Computed values

rutile titanium dioxide, Al interstitial defect (Al$_\text{i}$) by DD-RSH-CAM -> zero phonon line (hole capture at charge +2) 3.12 eV, relaxation energy (hole capture at charge +2) 1.02 eV, mean phonon energy (hole capture at charge +2) 83 meV, lower bound on the Huang Rhys factor (hole capture at charge +2) 12.2, classical barrier to nonradiative capture (hole capture at charge +2) 1.08 eV, emission peak if radiative (hole capture at charge +2) 2.10 eV